## hexagonal In2 Pt3 [P63/mmc], calcium at the platinum position (Ca_{Pt}), 1 in every 24 substituted
PBEsol results
density of states within about 0.4 eV of the Fermi level: 0.262 states/eV per atom

## hexagonal Mo1 S4 Ta1 [P-6m2], iodine at the sulfur position (I_{S}) (next to 3 Mo), 1 in every 16 substituted
r2SCAN+D3(BJ) results
remark: doubtful
lattice constant c: 12.32 Å

## tetragonal C2 Rh1 U2 [I4/mmm]
PBEsol results
volume: 14 Å³/atom

## Pt3Ag [C2/m], neutral Pt-on-Ag antisite, 36-atom cell, Ag-rich
r2SCAN+D3(BJ) results
remark: doubtful: it includes the strain energy of another functional's geometry
formation energy: 0.2 eV

## trigonal Al6 Co1 Cu2 Ru1 [P3m1], (11-20) slab, 8.2 Å thick
SCAN+rVV10 results
remark: doubtful: it includes the strain energy of another functional's geometry
surface energy: 1.9 J/m2

## tetragonal Li3 P1 Se4 [I-42m]
PBEsol+D3(BJ) results
remark: doubtful: it relaxed to a cell whose proportions differ from the given one's by over 8%
formation energy: -0.7 eV/atom

## triclinic As1 O8 Sb1 Sc2 [P-1]
SevenNet-l3i5 (machine-learned potential) results
shear modulus (Hill average): 96.62 GPa
Young's modulus (Hill average): 243.7 GPa
highest zone-centre vibration of the computed cell: 739.5 cm⁻¹
energy of mixing from ScSbO4 and ScAsO4 in the P21/c structure: 9.121 meV/atom
Poisson's ratio (Hill average): 0.261
longitudinal speed of sound in a polycrystal: 7.738 km/s

## MnGeTe3 [R-3], sheet, 2 layers
LDA results
density of states within about 0.2 eV of the Fermi level: 0.605 states/eV per atom
spin polarisation near the Fermi level: 46.60 %
largest spin moment on one atom: 3.576 μB

## orthorhombic B4 La2 Mn5 [Fmmm]
BEEF-vdW results
net magnetic moment: 0.8 μB/atom

## monoclinic Al3 B1 Ga1 In1 P6 [Cm]
AK13 results
mean electron effective mass: 0.42 m_e

## monoclinic C1 Mn2 Sc1 Si2 Y1 [Cm], (010) slab, 5.5 Å thick
optB88-vdW results
calculated band gap: 0.0 eV

## tetragonal Fe5 Ni1 Pd3 Pt1 [P4mm], (110) slab, 3.7 Å thick
r²SCAN results
density of states within about 0.2 eV of the Fermi level: 0.745 states/eV per atom
spin polarisation near the Fermi level: -63.46 %
largest spin moment on one atom: 3.418 μB

## 4H-Ge [P63/mmc], ruthenium at a substitutional site (Ru_{Ge}) (site 2 of 2), 1 in every 32 substituted
MACE-MPA-0 (machine-learned potential) results
substitution energy: 1.6 eV

## monoclinic As1 Sn3 Te2 [C2/m], (001) slab, 6.6 Å thick
r²SCAN results
mean distance to the nearest neighbour: 2.957 Å
distance between the film's outermost nuclei: 4.422 Å
shortest distance between two atoms: 2.851 Å

## Sr4Mg3Zn2, (110) film, about 8 Å thick (on the ordered crystal's own axes), with In for the outermost Zn
PBEsol results
density of states within about 0.2 eV of the Fermi level: 0.948 states/eV per atom

## orthorhombic Au2 Ca1 Ga4 Y1 [Amm2], neutral gallium vacancy (V_{Ga}) (site 1 of 2), 32-atom cell, chemical potentials of the pure elements
PBEsol results
formation energy: 1.4 eV

## orthorhombic Mg4 Sr1 Zn1 [Pmma], neutral zinc on the magnesium site (Zn_{Mg}) (next to 2 Zn), 24-atom supercell
PBEsol results
density of states within about 0.4 eV of the Fermi level: 0.500 states/eV per atom

## orthorhombic Al1 Ca2 Cu4 Ge3 [C222], silver at the copper position (Ag_{Cu}) (site 3 of 3), 1 in every 12 substituted
r²SCAN results
density of states within about 0.4 eV of the Fermi level: 0.371 states/eV per atom

## tetragonal Ag2 Pd1 [I4/mmm], (001) slab, 17.8 Å thick
SCAN+rVV10 results
calculated band gap: 0.0 eV

## NbCo6Al5 [Cmmm], (010) surface, 18.3 Å film
r²SCAN results
density of states within about 0.2 eV of the Fermi level: 0.431 states/eV per atom
spin polarisation near the Fermi level: 38.35 %
largest spin moment on one atom: 0.855 μB

## tetragonal As4 Hf1 Sc7 [I-42m]
SevenNet-0 (machine-learned potential) results
highest zone-centre vibration of the computed cell: 224.2 cm⁻¹
energy of mixing from Sc2As and Hf2As in the P4/nmm structure: -6.334 meV/atom

## NiCuAl3 [P3m1], neutral Cu-on-Al antisite (next to 6 Al, 3 Cu and 3 Ni), 30-atom cell
r²SCAN results
density of states within about 0.4 eV of the Fermi level: 0.208 states/eV per atom

## cubic Laves phase TaCr2
HISS+SOC results
density of states within about 0.4 eV of the Fermi level: 0.534 states/eV per atom

## monoclinic Ba1 O3 Pt1 Sr1 [C2/m], (100) slab, 19.4 Å thick
HSE06 results
calculated band gap: 2.1 eV

## CaHfV2O8 [I-4m2]
PBEsol results
formation energy: -2.9 eV/atom

## trigonal Ag3 C6 Fe1 N6 [P-31m], phosphorus at the carbon position (P_{C}), 1 in every 12 substituted
vdW-DF2 results
remark: doubtful: it includes the strain energy of another functional's geometry
substitution energy: 0.0 eV

## SeS [P212121], P substituting for S (site 2 of 2), 1 in 16
r2SCAN+D3(BJ)-ATM results
remark: doubtful: it includes the strain energy of another functional's geometry
substitution energy: 0.8 eV

## kotulskite (PdTe) [P63/mmc], chlorine at the tellurium position (Cl_{Te}), 1 in every 16 substituted
r²SCAN results
substitution energy: -0.1 eV

## Sc6AsS5 [C2/m], Ti substituting for Sc (site 2 of 2), 16.7% Ti
vdW-DF2 results
density of states within about 0.4 eV of the Fermi level: 0.620 states/eV per atom

## spinel Ni2GeO4, niobium at the germanium position (Nb_{Ge}), 1 in every 4 substituted
PBEsol+DMFT results
largest lasting moment of a d shell in the paramagnet: 1.872 μB
largest instantaneous moment of a d shell: 1.907 μB

## hexagonal C2 Hf4 In1 Zn1 [P-6m2], neutral zinc on the hafnium site (Zn_{Hf}) (site 1 of 2), 32-atom supercell
BEEF-vdW results
density of states within about 0.4 eV of the Fermi level: 0.513 states/eV per atom

## tetragonal Ba1 Cu1 Se2 [P4/nmm], (001) slab, 9.4 Å thick
MS1 results
work function: 4.7 eV